First-principles data

With DFT-PBEsol, we obtain for the (11$\bar{2}$0) face of BaTa$_{2}$O$_{6}$ [P$\bar{3}$1m] (5.3 Å thick film) an ionisation energy of 6.40 eV.
Calculations on the (10$\bar{1}$1) face of Rb$_{2}$Sb$_{2}$Al$_{2}$O$_{7}$ [P$\bar{3}$m1] (12.7 Å thick film) with HSEsol yield an ionisation energy of 5.52 eV.
Calculations on a sheet of Mg2SeI2 [P-3m1] (1 layer) with HSE06+D3 yield an ionisation energy of 6.76 eV.
With DFT-PBEsol, we obtain for the (010) surface of SrMgZn2F8 [Cmmm] (10.6 Å film) an ionisation energy of 7.43 eV.
Calculations on the (11-20) surface of PbSn2Se2Te [P3m1] (6.5 Å film) with HISS+SOC yield an ionisation energy of 4.81 eV.
With DFT-HSE06, we obtain for the (100) surface of Fr2SnI4 [I4/mmm] (12.3 Å film) an ionisation energy of 4.99 eV.
Calculations on the (010) surface of MgZn4O5 [Immm] (4.3 Å film) with TASK yield an ionisation energy of 4.77 eV.
With HSE12, we obtain for the (001) face of AgSbS$_{2}$ [P2/c] (10.8 Å thick film) an ionisation energy of 6.07 eV.
With DFT-PBEsol, we obtain for the (100) surface of In4AlSb5 [I-4m2] (4.6 Å film) an ionisation energy of 4.86 eV.
With DFT-r2SCAN, we obtain for the (100) face of BaI$_{4}$ [P$\bar{1}$] (11.5 Å thick film) an ionisation energy of 6.27 eV.
Calculations on a (110) film of SrCaSn (~11 Å thick) with DFT-r2SCAN yield an ionisation energy of 3.33 eV.
With DFT-PBEsol, we obtain for the (010) face of Ba$_{2}$CaMoO$_{6}$ [C2/m] (5.9 Å thick film) an ionisation energy of 4.84 eV.
Calculations on the (100) face of In$_{4}$AlAs$_{2}$Sb$_{3}$ [Imm2] (6.6 Å thick film) with DFT-r2SCAN yield an ionisation energy of 4.83 eV.
Calculations on the (001) face of pyrite-type GeN$_{2}$ (11.7 Å thick film) with DFT-PBEsol yield an ionisation energy of 4.96 eV.
With DFT-r2SCAN, we obtain for the (11$\bar{2}$0) face of InGa$_{2}$AlO$_{6}$ [R$\bar{3}$] (5.2 Å thick film) an ionisation energy of 7.37 eV.
With HISS, we obtain for the (010) face of GaO [Immm] (9.9 Å thick film) an ionisation energy of 6.16 eV.